Simulation summary

r²SCAN run on LaRhCuZn (R3m, #160), neutral copper vacancy defect, 32-atom supercell finished: mean outward shift of the defect site's first shell of neighbours = -0.015 Å, largest shift of a host atom = 0.228 Å
r²SCAN run on LiFePO4 (Cmcm), neutral O vacancy (3-fold site), 28-atom cell (remark: doubtful: a label or description may not fit the structure that was computed) finished: mean outward shift of the defect site's first shell of neighbours = -0.207 Å